Computed values

[DFT (r2SCAN)] cubic AgPd₂Y (Fm3̄m): reflectance (450 nm) = 39 %, reflectance (550 nm) = 36 %, reflectance (633 nm) = 39 %, reflectance (650 nm) = 39 %
[DFT (r2SCAN)] monoclinic Al₈Mg₃ (C2/m): reflectance (450 nm) = 88 %, reflectance (550 nm) = 87 %, reflectance (633 nm) = 85 %, reflectance (650 nm) = 84 %
[DFT (r2SCAN)] hexagonal Al₄Ag₆Y (P6̄m2): reflectance (450 nm) = 54 %, reflectance (550 nm) = 61 %, reflectance (633 nm) = 60 %, reflectance (650 nm) = 60 %
[DFT (r2SCAN)] rhombohedral RhLi₄H₆ (R3̄c): reflectance (450 nm) = 5 %, reflectance (550 nm) = 19 %, reflectance (633 nm) = 77 %, reflectance (650 nm) = 78 %